DFT results

RbScGeCl6 (P312), -2.25% (10-10) biaxial strain / MACE-MPA-0 (machine-learned potential) / V/N 32.2 Å³ per atom